DFT results

Formula; Symmetry; System; Functional; Remark; Result
Cu₆GaGe; R3̄m; -; RPBE; relaxed again to a volume 8% larger than its try's; "adsorption energy of atomic hydrogen at the GGA-RPBE level -0.12 eV; adsorption energy of atomic sulfur at the GGA-RPBE level -0.99 eV; ΔE_H* − ΔE_S* (RPBE) 0.87 eV"
HfMo₆S₈; R3̄; (101̄1)-oriented surface; RPBE; -; adsorption energy of atomic hydrogen at the GGA-RPBE level 0.66 eV
CMoNb; P4/nmm; (001)-oriented surface, slab: large; RPBE; -; "adsorption energy of atomic hydrogen at the GGA-RPBE level -0.02 eV; adsorption energy of atomic sulfur at the GGA-RPBE level -0.52 eV; ΔE_H* − ΔE_S* (RPBE) 0.50 eV"
Ni2GeSi; Pmmn; (001) surface; RPBE; -; "adsorption energy of atomic hydrogen at the GGA-RPBE level 0.06 eV; adsorption energy of atomic sulfur at the GGA-RPBE level -0.41 eV; ΔE_H* − ΔE_S* (RPBE) 0.47 eV"
Mn3Pd2; C2/m; (100) surface; RPBE; -; adsorption energy of atomic hydrogen at the GGA-RPBE level -0.46 eV
Au₅Cu₂Ni; P4/mmm; (112)-oriented surface, slab: large; RPBE; -; "adsorption energy of atomic hydrogen at the GGA-RPBE level -0.10 eV; adsorption energy of atomic sulfur at the GGA-RPBE level -0.88 eV; ΔE_H* − ΔE_S* (RPBE) 0.77 eV"
Cu₂Ni₃; C2/m; (100)-oriented surface; RPBE; relaxed again to a volume 9% larger than its try's; "adsorption energy of atomic hydrogen at the GGA-RPBE level -0.35 eV; adsorption energy of OH calculated with the RPBE functional -0.08 eV; DFT-RPBE adsorption energy of atomic hydrogen minus that of OH -0.27 eV"
Cu₄Ge; I4/m; (121)-oriented surface; RPBE; -; "adsorption energy of atomic hydrogen at the GGA-RPBE level -0.18 eV; adsorption energy of OH calculated with the RPBE functional 0.32 eV; DFT-RPBE adsorption energy of atomic hydrogen minus that of OH -0.49 eV"
InMg₅Pt₆; P4/mmm; (001)-oriented surface; RPBE; -; adsorption energy of atomic hydrogen at the GGA-RPBE level 0.00 eV
AcN₂; C2/c; (111)-oriented surface; RPBE; -; adsorption energy of atomic hydrogen at the GGA-RPBE level -0.36 eV
U3As5S; Pmmn; (001) surface; RPBE; -; "adsorption energy of atomic hydrogen at the GGA-RPBE level 0.29 eV; adsorption energy of OH calculated with the RPBE functional -0.45 eV; DFT-RPBE adsorption energy of atomic hydrogen minus that of OH 0.74 eV"
IrPd₃Sb₄; P3̄m1; (101̄1)-oriented surface; RPBE; -; "adsorption energy of atomic hydrogen at the GGA-RPBE level 0.34 eV; adsorption energy of atomic sulfur at the GGA-RPBE level -0.17 eV; ΔE_H* − ΔE_S* (RPBE) 0.50 eV"
BeNi₄Ta; I4/mmm; (116)-oriented surface; RPBE; -; "adsorption energy of atomic hydrogen at the GGA-RPBE level -0.53 eV; adsorption energy of atomic nitrogen at the GGA-RPBE level -0.60 eV; ΔE_H* − ΔE_N* (RPBE) 0.07 eV"
O₁₆Ru₇Ti; Immm; (100)-oriented surface; RPBE; -; adsorption energy of atomic hydrogen at the GGA-RPBE level -1.04 eV
As₂Mo₅Si; I4/mcm; slab: large; RPBE; -; "adsorption energy of atomic hydrogen at the GGA-RPBE level -0.64 eV; adsorption energy of atomic nitrogen at the GGA-RPBE level -1.06 eV; ΔE_H* − ΔE_N* (RPBE) 0.42 eV"
BW₂; I4/mcm; (001)-oriented surface, slab: large; RPBE; -; adsorption energy of atomic hydrogen at the GGA-RPBE level -0.71 eV